When ScPt2In2 (No. 59) is calculated with r²SCAN+rVV10, the elongation of the equilibrium crystal habit is 1, the equilibrium crystal shape (ECS) flatness is 1.01, the mean specific surface energy of the Wulff polyhedron is 1.38 J m-2, the energy of formation for a particle 5 nanometres in size is -0.657 eV atom⁻¹ and the particle sphericity from the Wulff construction is 0.95.
We ran r²SCAN on AgAu(CN)4 (silver tetracyanoaurate) (No. 13) (remark: with most of the surface rearranged) and found that its elongation of the equilibrium crystal habit is 1.153, its equilibrium crystal shape (ECS) flatness is 1.3, its dominant facet family's share of the equilibrium crystal shape (ECS) area is 35 %, its mean specific surface energy of the Wulff polyhedron is 0.12 J m-2, its energy of formation for a particle 5 nanometres in size is 0.585 eV atom⁻¹ and its particle sphericity from the Wulff construction is 0.85.
We ran r²SCAN on GeRu3O8 (No. 71) and found that its elongation of the equilibrium crystal habit is 1.01, its equilibrium crystal shape (ECS) flatness is 1.433, its dominant facet family's share of the equilibrium crystal shape (ECS) area is 29 %, its mean specific surface energy of the Wulff polyhedron is 1.44 J m-2, its energy of formation for a particle 5 nanometres in size is -1.199 eV atom⁻¹ and its particle sphericity from the Wulff construction is 0.91.
We ran r²SCAN on β-Ga2O3 (C2/m) and found that its elongation of the equilibrium crystal habit is 1.28, its equilibrium crystal shape (ECS) flatness is 1.494, its dominant facet family's share of the equilibrium crystal shape (ECS) area is 41 %, its mean specific surface energy of the Wulff polyhedron is 0.94 J m-2, its energy of formation for a particle 5 nanometres in size is -1.997 eV atom⁻¹ and its particle sphericity from the Wulff construction is 0.82.
We ran r²SCAN on ThCu3 (No. 63) and found that its elongation of the equilibrium crystal habit is 1.04, its equilibrium crystal shape (ECS) flatness is 1.04, its dominant facet family's share of the equilibrium crystal shape (ECS) area is 35 %, its mean specific surface energy of the Wulff polyhedron is 1.434 J m-2, its energy of formation for a particle 5 nanometres in size is 0.036 eV atom⁻¹ and its particle sphericity from the Wulff construction is 0.96.
When SrIn2Bi2 (No. 194) is calculated with r²SCAN+rVV10, the elongation of the equilibrium crystal habit is 1.13, the equilibrium crystal shape (ECS) flatness is 1, the dominant facet family's share of the equilibrium crystal shape (ECS) area is 36 %, the mean specific surface energy of the Wulff polyhedron is 0.599 J m-2, the energy of formation for a particle 5 nanometres in size is -0.308 eV atom⁻¹ and the particle sphericity from the Wulff construction is 0.96.
We ran r²SCAN on Co2O(AsO4) (I41/amd) and found that its elongation of the equilibrium crystal habit is 1, its equilibrium crystal shape (ECS) flatness is 1.5, its dominant facet family's share of the equilibrium crystal shape (ECS) area is 53 %, its mean specific surface energy of the Wulff polyhedron is 0.74 J m-2, its energy of formation for a particle 5 nanometres in size is -1.166 eV atom⁻¹ and its particle sphericity from the Wulff construction is 0.90.
We ran r²SCAN+rVV10 on PbSn2Te3 (No. 164) and found that its elongation of the equilibrium crystal habit is 1, its equilibrium crystal shape (ECS) flatness is 1, its dominant facet family's share of the equilibrium crystal shape (ECS) area is 29 %, its mean specific surface energy of the Wulff polyhedron is 0.37 J m-2, its energy of formation for a particle 5 nanometres in size is -0.255 eV atom⁻¹ and its particle sphericity from the Wulff construction is 0.96.
We ran r²SCAN+rVV10 on K2Pb2Te3 (No. 15) and found that its elongation of the equilibrium crystal habit is 1.02, its equilibrium crystal shape (ECS) flatness is 1.03, its dominant facet family's share of the equilibrium crystal shape (ECS) area is 16 %, its mean specific surface energy of the Wulff polyhedron is 0.28 J m-2, its energy of formation for a particle 5 nanometres in size is -0.697 eV atom⁻¹ and its particle sphericity from the Wulff construction is 0.948.
We ran r²SCAN on Ba2MoO4 (No. 139) and found that its elongation of the equilibrium crystal habit is 1, its equilibrium crystal shape (ECS) flatness is 1.77, its dominant facet family's share of the equilibrium crystal shape (ECS) area is 48 %, its mean specific surface energy of the Wulff polyhedron is 0.79 J m-2, its energy of formation for a particle 5 nanometres in size is -2.594 eV atom⁻¹ and its particle sphericity from the Wulff construction is 0.83.
We ran r²SCAN+rVV10 on Hg5Te4Se (R3m) and found that its elongation of the equilibrium crystal habit is 1.04, its equilibrium crystal shape (ECS) flatness is 1, its dominant facet family's share of the equilibrium crystal shape (ECS) area is 51 %, its mean specific surface energy of the Wulff polyhedron is 0.26 J m-2, its energy of formation for a particle 5 nanometres in size is -0.094 eV atom⁻¹ and its particle sphericity from the Wulff construction is 0.90.
We ran r²SCAN+rVV10 on stannite Cu2HgGeTe4 (I-42m) and found that its elongation of the equilibrium crystal habit is 1, its equilibrium crystal shape (ECS) flatness is 1.09, its dominant facet family's share of the equilibrium crystal shape (ECS) area is 24 %, its mean specific surface energy of the Wulff polyhedron is 0.483 J m-2, its energy of formation for a particle 5 nanometres in size is -0.019 eV atom⁻¹ and its particle sphericity from the Wulff construction is 0.97.